{"formula": "α-Al2O3", "case": "Cu interstitial paired with Ga on the Al site, charge +2, spin 1/2, about C1 symmetry, nucleus: Ga with 6 O at 1.86 to 2.17 Å, part of the defect, 3.76 Å from the atom with the most spin", "xc": "DD-PBE0 on HSE06 geometries", "⁶⁹Ga quadrupole coupling constant [MHz]": 15.6, "local spin population from Voronoi analysis [electrons]": 0.002}
{"formula": "the gas-phase protolysis Hf(N(CH3)2)4 + (CH3)3CNH2 → Hf((CH3)3CNH)(N(CH3)2)3 + HN(CH3)2", "xc": "transition-state theory with Eckart tunneling on PW6B95-D3(BJ)//ωB97X-D3(BJ)", "remark": "the same calculation in ωB97M-V missed its lab check on rates", "decadic logarithm of the reaction rate constant in cm³ per molecule per second at 100 °C in the high-pressure limit": -17.6, "decadic logarithm of the reaction rate constant in cm³ per molecule per second at 200 °C in the high-pressure limit": -17.3, "decadic logarithm of the reaction rate constant in cm³ per molecule per second at 300 °C in the high-pressure limit": -17.1, "decadic logarithm of the reaction rate constant in cm³ per molecule per second at 400 °C in the high-pressure limit": -16.9}
{"formula": "interstitial H near the interface of HfO2 on GaN(0001)", "case": "0.1 Å into the GaN from interface 2, the N face, (000-1), of GaN against HfO2, bonded to 1 N at charge +1, bonded to 3 Hf at charge -1, Fermi level at the VBM of GaN, against H2 molecules", "xc": "DFT (r2SCAN)", "remark": "one site in one model; includes a wider rearrangement of the stack; not converged with the cell's size; not checked against measurements", "formation energy of the defect with charge q = -1 [eV]": 1.75}
{"formula": "polar orthorhombic (Pca21) ZrO2 with Er on 6.25% of the cation sites and compensating vacancies on 1.56% of the O sites", "case": "clamped to the polar phase's (001) plane at +2% biaxial strain, in its own lowest orientation, one quasi-random Zr30Er2O63 cell", "xc": "DFT (PBEsol)", "remark": "not checked against measurements", "min(apc, bpc, cpc) [angstrom]": 5.004, "intermediate pseudocubic lattice constant [angstrom]": 5.166, "max(apc, bpc, cpc) [angstrom]": 5.370}
{"formula": "rupture of the Si–O linkage of Si(OSiH3)(OH)2-OH (a molecular model of SiO2) on attack by HF together with H3PO4 in water", "case": "associative route in 1 M pre-associated etchant with 3 extra explicit solvent waters", "xc": "ωB97M-V/SMD//B3LYP-D4", "remark": "this method missed its lab check", "overall free-energy barrier ΔG‡ (25 °C, largest climb from the reactants or any earlier minimum) [kJ mol⁻¹]": 56.5, "decadic logarithm of the Eyring–Polanyi rate per bond in s⁻¹ at 25 °C with the pre-formed etchant complex at 1 mol dm⁻³": 2.9}
{"formula": "gallium zinc oxide (amorphous, 5 Ga per 1 Zn)", "case": "Ga atom (neighbours O at 1.84, 1.85 and 1.86 Å; H at 1.58 Å; nearest metal Ga at 3.00 Å; 1.58 Å from the defect) at interstitial H (charge -1; as H on metal; nearest metals Ga at 1.6 Å, Zn at 1.9 Å, Ga at 3.0 Å, Ga at 3.2 Å and Ga at 3.2 Å)", "xc": "DFT (r2SCAN)", "remark": "not checked against measurements; a learned potential made the glass; usually not the lowest form at this charge; without the cell's charged background, about 0.2 eV higher per unit of positive charge; with the core hole its sign may differ", "initial-state Ga 1s core-level binding energy shift relative to the Ga average in the defect-free film [eV]": 0.42, "initial-state chemical shift of the Ga 1s XPS binding energy from the same atom's defect-free value [eV]": 0.09}
{"formula": "amorphous Si3N4 terminated with 4.3 F and 4.3 NH per nm²", "case": "surface Si atom (bonded to 4 N, and to O of the adsorbate; 1.6 Å below the adsorbate-free surface's top heavy atom) beside intact adsorbed EtOH, adsorbate coverage of 0.86 per nm²", "xc": "HSE06 ΔSCF on r2SCAN+rVV10 geometries", "remark": "its lab check passed, but had no case like this; one small patch, and a learned potential made the glass; the surface is metastable, as it has a lower form", "Si 2p3/2 BE (vs. E_vac of the adsorbate-free surface, one-point calibration to experiment) [eV]": 107.21, "Si 2p3/2 CLS relative to the substrate component [eV]": 0.12}
{"formula": "monoclinic ZrO2", "case": "Si on the Zr site, charge -1, C1 symmetry, atom: the defect's Si, with 3 O as neighbours", "xc": "DFT (r2SCAN)", "largest wavenumber from the one-atom partial Hessian (rest of the lattice frozen) [cm⁻¹]": 575, "Einstein-oscillator wavenumber ν̃_E for one atom vibrating along its second-stiffest axis in an otherwise rigid lattice [cm⁻¹]": 500, "ν̃_E (softest axis, all other atoms fixed) [cm⁻¹]": 446}
{"formula": "ZrF4(-111) in the β phase", "case": "reaction Zr* + 4 F* + 4 Ga(NMe2)3(g) → Zr vacancy + Zr(NMe2)4(g) + 4 GaF(NMe2)2(g) at a top Zr atom (originally bonded to 6 F), cell area 1.80 nm²", "xc": "RPBE//r2SCAN+rVV10", "remark": "r2SCAN+rVV10 missed its lab check on which materials etch", "overall energy of reaction per atom etched [eV]": 2.21}
{"formula": "O vacancy near the amorphous Al2O3/β-Ga2O3(-201) interface", "case": "6.0 Å into the β-Ga2O3 from interface 1, at a site bonded to 4 Ga, Fermi level at the VBM of β-Ga2O3, against O2 molecules", "xc": "HISS", "remark": "one site in one model; not checked against measurements", "formation energy of the defect with charge q = +2 [eV]": -2.47, "formation energy of the defect with charge q = +1 [eV]": 1.86, "formation energy of the defect with charge q = 0 [eV]": 5.46}
{"formula": "N on Si's site near the interface of pseudomorphic Si0.75Ge0.25 on Si(001)", "case": "Si0.75Ge0.25 side of interface 1, depth 3.1 Å, 4 Si first neighbours", "xc": "HISS", "remark": "one site in one model; shallow levels aren't counted", "stable defect charge at EF − EV = 0, with EV that of Si0.75Ge0.25 [e]": 1, "q (EF at Si0.75Ge0.25 CBM) [e]": -1}
{"formula": "gas-phase oxidative addition of HF to Rh(acac) to give RhH(acac)F", "case": "acac: acetylacetonate", "xc": "transition-state theory with Eckart tunneling on r2SCAN-D4//ωB97X-D3(BJ)", "remark": "the same calculation in ωB97M-V missed its lab check on rates; a ground state's spin is unsure; needs a change of spin, so may be far slower; another path, which needs no crossing of spins, may set the rate; may be far slower at low pressure", "base-10 logarithm of the bimolecular rate constant in cm³ molecule⁻¹ s⁻¹ for the singlet path at 100 °C in the high-pressure limit": -9.3, "base-10 logarithm of the bimolecular rate constant in cm³ molecule⁻¹ s⁻¹ for the singlet path at 200 °C in the high-pressure limit": -9.2, "base-10 logarithm of the bimolecular rate constant in cm³ molecule⁻¹ s⁻¹ for the singlet path at 300 °C in the high-pressure limit": -9.3, "base-10 logarithm of the bimolecular rate constant in cm³ molecule⁻¹ s⁻¹ for the singlet path at 400 °C in the high-pressure limit": -9.5}